{"compound": "Fe", "space_group": "Im-3m, cubic", "system": "H–vacancy complex, ferromagnetic, H next to 5 Fe", "method": "RPBE", "minimum H-Fe distance [Å]": 1.69, "off-centre distance of hydrogen from the closest ideal iron site (vacated) [Å]": 1.21}